Li2AuBi (Pnma), (210) surface
functional: r2SCAN+D4
surface energy γ: 0.6 J/m²

orthorhombic TlMgGaF₆(301) surface (Imma, orthorhombic)
functional: DFT-r2SCAN
surface energy γ: 0.6 J/m²

hexagonal ordered CrTe₀.₅Se₀.₅(101̄2) surface (P6̄m2, hexagonal)
functional: DFT-r2SCAN
surface energy γ: 0.5 J/m²

tetragonal NbV₅In₂(210) surface (P4̄m2, tetragonal)
functional: DFT-r2SCAN
surface energy γ: 1.9 J/m²